First-principles data

zircon-type ZrSiO₄, Si-site P paired with a Zr vacancy, q = -3, C2v / r2SCAN / mean distance from P to 2 O neighbours (for the defect's P): 1.498 Å / net spin moment: 0 μB
α-quartz SiO2 in P3221, P on Si's site next to a vacancy of O, charge -1, C1 symmetry / HSE06 at r2SCAN's lattice / mean distance from P to 2 O neighbours (for the defect's P): 1.660 Å